First-principles data

Ta2Ti2Cu3 (space group P3m1) by WC -> density of electronic states g(E) within roughly 0.4 eV on either side of the Fermi level 1.059 states/eV per atom
ScAg8 (space group I4/mmm) by optB88-vdW -> density of electronic states g(E) within roughly 0.2 eV on either side of the Fermi level 0.481 states/eV per atom